First-principles data

1. In2Ga2AsPSb2 [Cm]: PBE+D3 density of states within about 0.4 eV of the Fermi level 0.090 states/eV per atom
2. Ga₆N₅As [P3m1], V_Ga× (site 6 of 6), relative to the pure elements, supercell of 36 atoms: r²SCAN+D3(BJ) (remark: doubtful: it includes the strain energy of another functional's geometry) formation energy -1.91 eV